| crystal | space group | theory | energy relative to the C2/m order with 25% unlike pairs [meV/atom] |
|---|---|---|---|
| HfZrO$_4$ | I$\bar{4}$m2 | DFT (PBEsol) | -0.553 |